Calculations on the point defect Cd_Al in ordered AlSb0.75As0.25 (space group P-43m) (ordered alloy) with r²SCAN+rVV10 (remark: this charge state isn't settled) yield a distance from the Cd atom to its nearest neighbour, As (charge 0) of 2.60 Å and a displacement of the Cd atom from the lattice site (charge 0) of 0.14 Å.